CrHf₂N₃ [C2/c]
functional: DFT (PBE)
density of states within about 0.4 eV of the Fermi level: 0.427 states/eV per atom
spin polarisation near the Fermi level: 6.97 %
largest spin moment on one atom: 2.159 μB

Ge2Si4C [Cm]
functional: DFT (LDA)
density of states within about 0.4 eV of the Fermi level: 0.071 states/eV per atom

Ta3VC4 [P21/m], -1% biaxial strain in the (001) plane
functional: DFT (PBE)
density of states within about 0.4 eV of the Fermi level: 0.372 states/eV per atom

ordered TiSe₁.₂₅Te₀.₇₅ [Pm]
functional: DFT (PBEsol)
density of states within about 0.4 eV of the Fermi level: 0.602 states/eV per atom

ordered ZrSe₁.₅Te₀.₅ [P3̄m1]
functional: PBE+D3(BJ)
density of states within about 0.4 eV of the Fermi level: 0.236 states/eV per atom

AlI₃P₃Pt₄Tl [P3m1], [0001] axis strained uniaxially by -4.5%
functional: DFT (PBE)
density of states within about 0.4 eV of the Fermi level: 0.403 states/eV per atom

MoNbSe₈V₂ [Pmmm]
functional: DFT (PBEsol)
density of states within about 0.4 eV of the Fermi level: 0.809 states/eV per atom
spin polarisation near the Fermi level: 14.01 %

MoS₂Se₂Ta [P3m1]
functional: r2SCAN+D3(BJ)
density of states within about 0.4 eV of the Fermi level: 0.321 states/eV per atom

Ni₅Pd [P3̄m1]
functional: RPBE
density of states within about 0.4 eV of the Fermi level: 1.603 states/eV per atom
spin polarisation near the Fermi level: -69.38 %
largest spin moment on one atom: 0.770 μB

C₂GeTi₃ [P6₃/mmc], [11̄00] axis strained uniaxially by -1%
functional: DFT (PBE)
density of states within about 0.4 eV of the Fermi level: 0.307 states/eV per atom

As₈Te₉ [R3̄m], (0001) in-plane biaxial strain of -1.5%
functional: PBE+D4
density of states within about 0.4 eV of the Fermi level: 0.187 states/eV per atom

ClN₂VZr [F222]
functional: DFT (PBEsol)
remark: doubtful
density of states within about 0.4 eV of the Fermi level: 0.481 states/eV per atom

NbS₄Se₄Sn₃ [Pm]
functional: DFT (LDA)
density of states within about 0.4 eV of the Fermi level: 0.334 states/eV per atom

O₇Pb₃V₂ [I4/mmm]
functional: DFT (PBEsol)
density of states within about 0.4 eV of the Fermi level: 0.337 states/eV per atom

MoReS3Se [Pmm2], +3.6% shear strain between [001] and [100]
functional: PBE+D3(BJ)
density of states within about 0.4 eV of the Fermi level: 0.435 states/eV per atom
energy relative to the unstrained cell: 5.551 meV/atom
shear stress: 2.771 GPa

Mo₃S₈Sn [Pmm2]
functional: SCAN
density of states within about 0.4 eV of the Fermi level: 0.195 states/eV per atom

Al₈MoTi₃ [Imm2]
functional: DFT (PBE)
density of states within about 0.4 eV of the Fermi level: 0.552 states/eV per atom

C₃Hf₅N₃Nb [P3m1]
functional: DFT (r2SCAN)
density of states within about 0.4 eV of the Fermi level: 0.242 states/eV per atom

Fe₃Sn [Fm3̄m], in the ferromagnetic phase
functional: DFT (PBEsol)
density of states within about 0.4 eV of the Fermi level: 0.885 states/eV per atom
spin polarisation near the Fermi level: -35.56 %
largest spin moment on one atom: 2.555 μB
measured: Fe3Sn (D0_19, P63/mmc): ordered moment 2.27 μB (for Fe, 77 K)

HfSnTe₈Zr₂ [Cm]
functional: rev-vdW-DF2
density of states within about 0.4 eV of the Fermi level: 0.373 states/eV per atom

Mo₃NbS₈ [Pmm2], (010) in-plane biaxial strain of -2.4%
functional: PBE+D3(BJ)
density of states within about 0.4 eV of the Fermi level: 0.254 states/eV per atom
energy relative to the unstrained cell: 18.36 meV/atom
mean in-plane stress, positive in tension: -7.046 GPa

Li3Fe3TeO8 [R-3m]
functional: r2SCAN+rVV10
remark: doubtful
density of states within about 0.4 eV of the Fermi level: 0.234 states/eV per atom
spin polarisation near the Fermi level: -99.98 %

MnP-type PdSi [Pnma]
functional: DFT (PBEsol)
density of states within about 0.4 eV of the Fermi level: 0.285 states/eV per atom

GeSiW [Pm], (001) in-plane biaxial strain of +2%
functional: DFT (PBEsol)
density of states within about 0.4 eV of the Fermi level: 0.230 states/eV per atom

ordered Ta₀.₅Nb₀.₅N [Pm], (001) in-plane biaxial strain of +2%
functional: DFT (PBE)
density of states within about 0.4 eV of the Fermi level: 0.082 states/eV per atom
energy relative to the unstrained cell: 18.82 meV/atom
mean in-plane stress, positive in tension: 13.67 GPa

InNaO [P4/mmm]
functional: DFT (PBEsol)
density of states within about 0.4 eV of the Fermi level: 0.243 states/eV per atom

O₅SnW [Pmma], (001) in-plane biaxial strain of -1.6%
functional: rev-vdW-DF2
density of states within about 0.4 eV of the Fermi level: 0.146 states/eV per atom
mean in-plane stress, positive in tension: -3.329 GPa

N₂TaW [Pmm2], (001) plane strained biaxially by +1.5%, remaining dimensions unchanged
functional: DFT (PBE)
density of states within about 0.4 eV of the Fermi level: 0.412 states/eV per atom
energy relative to the unstrained cell: 12.93 meV/atom
mean in-plane stress, positive in tension: 12.47 GPa

Ni2Si [Pnma], +0.5% uniaxial strain along [001]
functional: DFT (PBEsol)
density of states within about 0.4 eV of the Fermi level: 0.417 states/eV per atom
energy relative to the unstrained cell: 0.161 meV/atom
uniaxial stress, positive in tension: 1.214 GPa

HfN₆Zr₅ [P6̄m2], (112̄0) plane strained biaxially by +2.4%, remaining dimensions unchanged
functional: DFT (PBE)
density of states within about 0.4 eV of the Fermi level: 0.304 states/eV per atom
energy relative to the unstrained cell: 24.48 meV/atom
mean in-plane stress, positive in tension: 13.10 GPa

IrNi₄Pt₃Si₈ [Pm], [100] axis strained uniaxially by +0.8%
functional: DFT (PBE)
density of states within about 0.4 eV of the Fermi level: 0.277 states/eV per atom

HfN₆TiZr₄ [Cm], (100) in-plane biaxial strain of -3.6%
functional: DFT (PBEsol)
density of states within about 0.4 eV of the Fermi level: 0.289 states/eV per atom